Calculated properties

With DFT (PBEsol), we obtain for one Pt atom adsorbed on Si(111) with each topmost Si atom capped by a single Cl (remark: the same calculation in r2SCAN+rVV10 missed its lab check on metal adatoms; the adatom is metastable, as it's lower once it enters or rearranges the surface; it lies within the top layers, so is no ordinary adatom) an energy of adsorption from the free atom (negative for stable adsorption) of -5.495 eV.
Calculations on a single Fe adatom on Hf(0001) with r2SCAN+rVV10 (remark: this method missed its lab check on metal adatoms; the adatom is metastable, as it's lower once it enters or rearranges the surface; functionals disagree on its spin; the slab's magnetism may be an artefact) yield an energy of adsorption from the free atom (negative for stable adsorption) of -3.976 eV.
Calculations on a single W adatom on two layers of pseudomorphic Ru on Pt(111) with DFT (PBEsol) (remark: the same calculation in r2SCAN+rVV10 missed its lab check on metal adatoms; the added element's arrangement is assumed) yield an energy of adsorption from the free atom (negative for stable adsorption) of -7.596 eV.
Calculations on Bi/Rh(110) (single adatom) with DFT (PBEsol) (remark: the same calculation in r2SCAN+rVV10 missed its lab check on metal adatoms) yield an energy of adsorption from the free atom (negative for stable adsorption) of -5.331 eV.
Calculations on a single Al adatom on Ir(100) with RPBE (remark: the same calculation in r2SCAN+rVV10 missed its lab check on metal adatoms) yield an energy of adsorption from the free atom (negative for stable adsorption) of -5.026 eV.
With HSE06+D3(BJ)//r2SCAN+rVV10, we obtain for a single Mg adatom on diamond(111), with one H on each top C atom (remark: the same calculation in r2SCAN+rVV10 missed its lab check on metal adatoms) an energy of adsorption from the free atom (negative for stable adsorption) of -0.247 eV.
Calculations on a single Ge adatom on bare InP(110) with rev-vdW-DF2 (remark: not checked against measurements) yield an energy of adsorption from the free atom (negative for stable adsorption) of -2.686 eV.
With r2SCAN+rVV10, we obtain for Ni/V(110) (single adatom) (remark: this method missed its lab check on metal adatoms; the slab's magnetism may be an artefact) an energy of adsorption from the free atom (negative for stable adsorption) of -4.616 eV.